First-principles data

We ran DFT-r2SCAN on tetragonal lanthanum rhenium oxide La2ReO5 [I4/m, #87] and found that its band center of the strongest IR absorption is 279 cm-1, its maximum IR mode intensity is 2682 km/mol, its combined IR intensity of all vibrational modes is 7808 km/mol and its highest infrared-active longitudinal optical mode frequency is 693 cm-1.